{"formula": "SrMg₂Ti₂O₇", "sg": "Imm2, #44", "case": "uniaxial strain ε = -3% along [100]", "xc": "LDA", "computed band-gap energy [eV]": 2.2}
{"formula": "Ge₅SSe₂Te₂", "sg": "R3m, #160", "xc": "LDA", "computed band-gap energy [eV]": 0.2}
{"formula": "LiMoOsAl", "sg": "F-43m", "case": "+2.4% biaxial strain in the (001) plane, other dimensions held", "xc": "r2SCAN", "computed band-gap energy [eV]": 0.0}
{"formula": "AlGaTe₅", "sg": "I4̄, #82", "xc": "HSE06", "computed band-gap energy [eV]": 1.8}
{"formula": "ordered AlAs₀.₅Sb₀.₅", "sg": "Pmn2₁, #31", "case": "under 3 GPa pressure", "xc": "DSH", "computed band-gap energy [eV]": 1.4}
{"formula": "PtGaGe", "sg": "F4̄3m, #216", "xc": "PBEsol", "computed band-gap energy [eV]": 0.0}
{"formula": "Sr3S2Se", "sg": "P-3m1", "xc": "HSE06", "computed band-gap energy [eV]": 3.1}
{"formula": "Na₂NbO₃F", "sg": "I4mm, #107", "xc": "HSEsol", "computed band-gap energy [eV]": 3.2}
{"formula": "La₂AgGa₃", "sg": "P3m1, #156", "xc": "HISS+SOC", "computed band-gap energy [eV]": 0.0}
{"formula": "Zr₃S₅Se", "sg": "Cm, #8", "xc": "LDA", "computed band-gap energy [eV]": 0.6}
{"formula": "ZrO₂", "sg": "P4₂/nmc, #137", "lab value": "band gap = 5.8 eV (tetragonal)", "xc": "HSE06", "computed band-gap energy [eV]": 5.7}
{"formula": "IrGaGe", "sg": "F4̄3m, #216", "xc": "HSE06", "computed band-gap energy [eV]": 0.0}
{"formula": "ZnScTlSSe₃", "sg": "P1, #1", "xc": "HSE06", "computed band-gap energy [eV]": 2.0}
{"formula": "CuGa₂AsSe₂", "sg": "I4̄m2, #119", "xc": "evGW0@r2SCAN", "computed band-gap energy [eV]": 0.5}
{"formula": "K2PdClBr3", "sg": "Amm2", "xc": "RS-DDH", "computed band-gap energy [eV]": 4.2}
{"formula": "ZrPtRuZn", "sg": "F4̄3m, #216", "xc": "HSE06", "computed band-gap energy [eV]": 0.0}